Simulation summary

| Compound | Functional | Remark | Result |
|---|---|---|---|
| LaN (100) on top of rhombohedral MoS2 (0001) | r2SCAN+rVV10 | - | W_sep 0.686 J m⁻²; minimum interfacial distance 3.23 angstrom; interface dipole potential -1.63 eV |
| Fm-3m CdO(100) on R-3c Al2O3(0001) | r2SCAN+rVV10 | - | W_sep 1.81 J m⁻²; minimum interfacial distance 1.77 angstrom; interface dipole potential -0.216 eV |
| P21/c MoO2(010) on Fm-3m HfO2(111), fit 2 | r2SCAN+rVV10 | this method failed a lab check: work of separation | W_sep 1.79 J m⁻² |
| InP (100) on top of CaHBr (001) | r2SCAN+rVV10 | - | W_sep 0.201 J m⁻²; minimum interfacial distance 3.29 angstrom; interface dipole potential 0.348 eV |
| Ge2Sb2Te5 (0001) on top of tetragonal HfO2 (001), coincidence cell 2 | r2SCAN+rVV10 | - | W_sep 0.325 J m⁻²; minimum interfacial distance 3.25 angstrom; interface dipole potential -0.422 eV |
| tetragonal YSi2 (001) on top of Sb2Se3 (100) | r2SCAN+rVV10 | this method failed a lab check: work of separation | W_sep 0.649 J m⁻² |
| AlB2-type YSi2 (10-11) on top of hexagonal NbN (10-11) | r2SCAN+rVV10 | - | W_sep 3.02 J m⁻²; minimum interfacial distance 2.58 angstrom; work function of YSi2 minus that of NbN 0.519 eV |
| SiO2 (100) (rutile structure)/CuPd (110) interface | r2SCAN+rVV10 | this method failed a lab check: a work of adhesion's change between two substrates | W_sep 0.430 J m⁻²; min(W_sep, 2γ_metal) 0.429 J m⁻²; wetting angle θ 141 deg |
| KBr (100) on top of YF3 (010) | r2SCAN+rVV10 | - | W_sep 0.239 J m⁻²; minimum interfacial distance 2.80 angstrom; interface dipole potential -0.360 eV |
| NdGa2 (10-11) on top of bcc W (100) | r2SCAN+rVV10 | - | W_sep 3.47 J m⁻²; minimum interfacial distance 2.52 angstrom; work function of NdGa2 minus that of W -0.487 eV |
| F-43m BAs(110) on P63/mmc GaSe(0001) | r2SCAN+rVV10 | - | W_sep 0.260 J m⁻²; minimum interfacial distance 3.65 angstrom; interface dipole potential 0.0486 eV |
| Sr2ZnN2 (001) on top of InGaAs2 (001) [zincblende (100)] | r2SCAN+rVV10 | - | W_sep 1.01 J m⁻²; minimum interfacial distance 1.84 angstrom; interface dipole potential -2.15 eV |
| P42/nmc Zn3P2(100) on Fm-3m MgSe(100), fit 2 | r2SCAN+rVV10 | - | W_sep 0.813 J m⁻²; minimum interfacial distance 2.51 angstrom; interface dipole potential 1.15 eV |
| AlN (10-10) on top of ScTaO4 (010) | r2SCAN+rVV10 | - | W_sep 2.28 J m⁻²; minimum interfacial distance 1.85 angstrom; interface dipole potential 0.558 eV |
| InBi (001) on top of Ca3PN (100) | r2SCAN+rVV10 | this method failed a lab check: work of separation | W_sep 0.762 J m⁻² |
| Ti2AlN (0001) on top of NbGa3 (112), coincidence cell 2 | r2SCAN+rVV10 | - | W_sep 4.06 J m⁻²; minimum interfacial distance 2.58 angstrom; work function of Ti2AlN minus that of NbGa3 0.564 eV |
| I4/mmm NbPd3(001) on P-43m Cu3NbSe4(100) | r2SCAN+rVV10 | this method failed a lab check: work of separation | W_sep 1.86 J m⁻² |
| F-43m BN(110) on I4/mmm BaO2(001), fit 2 | r2SCAN+rVV10 | - | W_sep 0.428 J m⁻²; minimum interfacial distance 2.59 angstrom; interface dipole potential 0.300 eV |
| Fm-3m Cs2TeCl6(110) on P21/m HfS3(001) | r2SCAN+rVV10 | - | W_sep 0.166 J m⁻²; minimum interfacial distance 3.50 angstrom; interface dipole potential 0.0616 eV |
| NdOBr (001) on top of ScAuSn (100) | r2SCAN+rVV10 | - | W_sep 0.292 J m⁻²; minimum interfacial distance 3.08 angstrom; interface dipole potential -0.474 eV |
| Im-3m W(110) on I41/amd Sn(100) | r2SCAN+rVV10 | - | W_sep 3.23 J m⁻²; minimum interfacial distance 2.81 angstrom; work function of W minus that of Sn 0.915 eV |
| NdOBr (001) on top of CdSnP2 (100) | r2SCAN+rVV10 | - | W_sep 0.408 J m⁻²; minimum interfacial distance 3.21 angstrom; interface dipole potential 0.166 eV |
| I41/a SrWO4(001) on F-43m CuCl(100) | r2SCAN+rVV10 | - | W_sep 0.574 J m⁻²; minimum interfacial distance 2.21 angstrom; interface dipole potential -0.756 eV |
| LaS (100) on top of hexagonal Co (0001), coincidence cell 3 | r2SCAN+rVV10 | - | W_sep 1.97 J m⁻²; minimum interfacial distance 2.42 angstrom; work function of LaS minus that of Co -3.05 eV |